Ge substituting for Al (site 2 of 3) in FeAl6 (Cmcm) (1 in 24) was studied in HSE06, where its DOS near EF (about ±0.4 eV) equals 0.247 states/eV per atom.

Fe15PdB8 (Imm2) was studied in PBEsol, where its DOS near EF (about ±0.4 eV) equals 0.813 states/eV per atom, its spin polarization P close to the Fermi level equals -11.57 % and its max. atomic spin moment ms equals 1.926 Bohr magnetons.

A neutral Se vacancy (site 1 of 3) in TaW3S5Se3 (P1) (24-atom cell) was studied in r2SCAN+D3(BJ)-ATM, where its DOS near EF (about ±0.4 eV) equals 0.283 states/eV per atom.

Neutral Pd_Ir in Y3Ir2Pd (Cmmm) (24-atom cell) was studied in HSE06, where its DOS near EF (about ±0.4 eV) equals 0.379 states/eV per atom.

Within HSE06, Zr_Sc in Sc4Ru3In (P4/mmm) (1 in 16) is found to have a DOS near EF (about ±0.4 eV) of 0.402 states/eV per atom.

Y3Fe7Si2 (C2/m) was studied in PBEsol, where its DOS near EF (about ±0.4 eV) equals 0.833 states/eV per atom, its spin polarization P close to the Fermi level equals -26.24 % and its max. atomic spin moment ms equals 1.904 Bohr magnetons.

Ga4Bi3Sb (P-43m) was studied in LDA, where its DOS near EF (about ±0.4 eV) equals 0.103 states/eV per atom.

Within HISS, La_Sr (14-fold site) in Sr5Al6 (P-6m2) (1 in 20) is found to have a DOS near EF (about ±0.4 eV) of 0.464 states/eV per atom.